Compound; Case; Theory; Remark; Classical thermal barrier for electron capture from the 1D configuration-coordinate model, starting charge state 0 [eV]
monoclinic HfO2; La at the Hf position, net spin moment: 1 μB for charge 0, 0 μB for charge -1; hybrid DFT (HSE06); such barriers missed their lab check, and real ones can be far lower; 1.42